First-principles data

PET-OMAD-S (machine-learned potential) predicts that Ag2LiAsTeSe3 in P1 has a polycrystalline shear wave velocity of 1.337 km/s and a Debye temperature from elastic constants of 153.7 K.
r²SCAN predicts that cubic LaWF6 in Fm-3m (in the ScWF6 lattice) has a density of electronic states g(E) within roughly 0.2 eV on either side of the Fermi level of 1.382 states/eV per atom.
GGA-PBEsol predicts that LaZnAuAg in R3m (remark: without LO-TO splitting) has a top zone-centre optical mode of 160 cm-1.
GGA-PBEsol predicts that hexagonal RbAuTe in P63/mmc has a formation energy from the elements of -0.63 eV atom⁻¹.